First-principles data

According to HSE06, O vacancy with 2 added H atoms near the amorphous HfO2/amorphous In3GaZn2O8 interface (0.5 Å into the amorphous In3GaZn2O8 from interface 2) (remark: one site in one model; the defect moves or rebonds away from this site; a lower structure may be missing; the passivant doesn't stay bonded at the defect; its depth differs with its charge; not checked against measurements) has an Eb (positive = bound) vs. 2 isolated interstitial H atoms 6.3 Å into a-In3GaZn2O8, EF at the VBM of a-In3GaZn2O8 of -0.89 eV, a binding energy (positive if bound) relative to 2 separate atoms of interstitial H 6.3 Å into the amorphous In3GaZn2O8, Fermi level at mid-gap of amorphous In3GaZn2O8 of -0.89 eV and a dissociation energy into 2 separate interstitial H atoms 6.3 Å into amorphous In3GaZn2O8 (positive if bound), Fermi level at the conduction band minimum of amorphous In3GaZn2O8 of -0.89 eV.